{"compound": "hydroxylated (-111) surface of monoclinic ZrO2 with 4.5 bridging OH groups per nm²", "method": "HSE06 ΔSCF on r²SCAN+rVV10 geometries", "remark": "its lab check passed, but had no case like this; its calibration, in a metal, may not carry over", "Zr 3d5/2 binding energy (interior line, about 5 Å deep, referenced to the vacuum level, calibrated to one measured line) [eV]": 186.12}